DFT results

According to rev-vdW-DF2, CH3CH(C)NCHCNC(CH)CH2 adsorbed on Ni(111) has a d(C_ads–Ni_surf), shortest of 1.83 Å, a d(N_ads–Ni_surf), shortest of 1.89 Å, a r_max(C–C), adsorbate-internal bonds of 1.53 Å and a longest C-N bond length in the adsorbate of 1.49 Å.
According to r2SCAN+rVV10, the CF3COOH/NiAl(110) adsorption system with a bare substrate (adsorbed as the whole molecule, 1.08 per square nanometre) has a length of the shortest adsorbate-to-surface C-Ni bond of 1.96 Å, a length of the shortest adsorbate-to-surface O-Al bond of 1.80 Å, a largest C-O bond length change upon adsorption of 0.223 Å, a largest C-F bond length change upon adsorption of 0.017 Å and a largest Δr(C–C) upon adsorption of -0.012 Å.